First-principles data

* MoGeSi(110) (P4/mmm), slab thickness = 6.9 Å: LDA (remark: doubtful: it includes the strain energy of another functional's geometry) surface energy per unit area 2.31 J/m2